Within HSE06 ΔSCF on r2SCAN+rVV10 geometries, a surface Ge atom (bonded to 3 Ge, and to Ti of the adsorbate; 0.3 Å below the adsorbate-free surface's top heavy atom) beside intact adsorbed Ti(NMe2)4 on bare Ge(100), with buckled dimers (p(2×2)) (coverage 0.78 per nm²) (remark: its lab check passed, but had no case like this; a 3p hole stands in for the 3d one) is found to have a core-level Ge 3d5/2 binding energy (from the vacuum level of the adsorbate-free surface, calibrated to one measured line) of 33.27 eV and a core-level Ge 3d5/2 binding-energy shift (relative to the substrate's own line) of -0.55 eV.